First-principles data

- NbAlSb (P4/nmm): r²SCAN magnetization M 0.0 μB/atom
- MgTe (Fm-3m): r²SCAN+rVV10 mass per unit volume 4.84 g/cc, energy relative to competing phases 42 meV per atom, cohesive energy (E_coh) 3.13 eV/atom; vs measured: MgTe (phase not stated): cohesive energy 2.86 eV per atom (heats of formation); MgTe (wurtzite, P63mc): density 3.85 g/cm³
- SnSe5 (C2/m): r²SCAN+rVV10 shear elastic modulus 18 GPa, E 46 GPa
- Cu2O (C2/m), (100) surface: r²SCAN+U+rVV10 (remark: may be polar) E_surf 1.1 J/m^2
- Bi6Mo2O15 (P1): r²SCAN+rVV10 mean atomic volume 15 Å3/atom
- Hf24Os30Ga11 (I4/m): r²SCAN K0 232 GPa
- TlMgF3 (R-3m): HSE computed direct gap Eg^dir 5.87 eV
- Ca2ErTaO6 (P2_1/c), (001) facet: band alignment (HSE06, as a correction to r²SCAN) (remark: from the mean of two faces 1.2 eV apart; about 1.1 eV less on a face of like energy; 4f levels left out) HSE06 conduction band offset relative to GaAs 3.27 eV
- K2Ni4CuSn3 (I4/mmm): r²SCAN+rVV10, with faces that a learned potential relaxed and DFT didn't energy of formation of a 5 nm nanocrystal based on surface slabs optimised with an ML potential instead of DFT -0.008 eV/atom
- La3GaSe6 (Cmc2_1): TASK computed Eg,dir^TASK − Eg,fund^TASK 0.04 eV
- BaAg2 (P6/mmm): DFT-LDA K0 45 GPa
- KY2AuO4 (P-3m1): HSEsol enthalpy of formation -2.6 eV/atom